Calculated properties

When C10H10N2 [P2_1] is calculated with DFT-HSE06, the calculated Eg is 3.80 eV.